{"formula": "Ba3Pt", "sg": "R-3", "xc": "DFT-r2SCAN", "magnetic moment per atom [μB per atom]": 0.00}